With PBEsol, we obtain for the Cu3Au-type Pt$_{3}$Sc(1 1 0) surface a surface energy of 2.35 J/m2.

With r2SCAN, we obtain for the (11-20) surface of Zr3AsTe3 (space group P63/m) a surface energy of 0.78 J/m2.

Calculations on the ScSiV(0 0 1) surface (space group P4/nmm) with r2SCAN+rVV10 yield a surface energy of 1.31 J/m2.

With r2SCAN+rVV10, we obtain for the HfN$_{2}$Zn(1 2 0) surface (space group Pna2$_{1}$) a surface energy of 2.04 J/m2.